Calculated properties

[DFT-r2SCAN] Ga3IrY3 (C2/m, monoclinic): volume = 21.9 A^3/atom
[a photodiode's simulation (drift-diffusion, with HSE06's gap and AMSET on r²SCAN's bands)] yttrium orthoaluminate perovskite: efficiency-bandwidth product = 0.00 GHz, quantum efficiency under 193 nm illumination = 0.00 %